Computed values

SevenNet-l3i5 (machine-learned potential) gives monoclinic Mg2CdZnO4 in Pm, monoclinic (-2% (001) biaxial strain) a strain energy of 4.802 meV/atom and a mean in-plane stress σ_∥ (positive = tensile) of -2.849 GPa.